Simulation summary

We ran harmonic transition-state theory on optB88-vdW//rev-vdW-DF2 on the surface reaction PH2_ads → PH_ads + H_ads on RhAl(110), Al/Rh termination (remark: the same calculation in rev-vdW-DF2 missed its lab check on barriers) and found that its log10 of the forward rate coefficient in s⁻¹ at 200 °C is 9.5, its log10 of the forward rate coefficient in s⁻¹ at 300 °C is 10.2, its log10 of the forward rate coefficient in s⁻¹ at 400 °C is 10.7 and its log10 of the site-normalized backward rate constant in s⁻¹ at unit coverages, 300 °C is 10.0. We ran PBEsol on rescaled r2SCAN geometries on an isolated 0.7 nm thick (10-10) slab of Ru (P6_3/mmc) (ordered chlorine adlayer of 8.7 atoms per nm² on top of a slab of 6 atomic layers, each face cut at a plane of ruthenium 0.78 Å above the next plane) (remark: not checked against measurements; the adsorbed atoms are so close that they probably repel and overlap) and found that its E_ads per Cl atom (vs. ½ Cl2, negative = exothermic, ZPE excluded) is -1.72 eV.